Calculated properties

HSE06 (partly with r2SCAN force constants) + T-matrix and Boltzmann transport predicts that the Fe$_\text{Si}$ defect in zinc-blende Ge$_{0.5}$Si$_{0.5}$ (ordered model, charge -2, 4 unpaired electrons, no free-carrier scattering, 1e20 defects/cm³) (remark: the same calculation in r2SCAN missed its lab check on dopants that give free carriers; leaves out scattering by the defect's spin or reorientation; the real, disordered material conducts heat much less well) has a phonon thermal conductivity at 200 K of 63.9 W/m-K, a phonon thermal conductivity at 400 K of 37.6 W/m-K and a phonon thermal conductivity at 600 K of 28.4 W/m-K.
HSE06 (partly with r2SCAN force constants) + T-matrix and Boltzmann transport gives the Cu$_\text{i}$ defect in alpha-gallium(III) oxide (charge +1, no free-carrier scattering, 1e20 defects/cm³, averaged over directions) (remark: the same calculation in r2SCAN missed its lab check on dopants that give free carriers; the defect's scattering is probably a little low; rough, as an atom is too loosely held to be harmonic) a phonon thermal conductivity at 200 K of 18.4 W/m-K, a phonon thermal conductivity at 400 K of 9.19 W/m-K and a phonon thermal conductivity at 600 K of 6.32 W/m-K.